{"formula": "Ag₂CoV₂Te₆", "sg": "C2/m, #12", "xc": "r2SCAN+rVV10", "magnetic moment [μ_B/atom]": 0.36}
{"formula": "Cs₂BaSnO₄", "sg": "I4̄, #82", "case": "recoil-free γ-ray resonance absorption by tin-119", "xc": "r2SCAN+rVV10", "Sn isomer shift relative to CaSnO₃ or SnO₂ [mm/s]": 0.59, "quadrupole splitting (QS) at the Sn site [mm/s]": -0.62, "zz component of the Sn electric-field-gradient tensor in its principal axis system [×10²¹ V/m²]": 7.45, "electric field gradient asymmetry η at the tin nucleus": 0.00}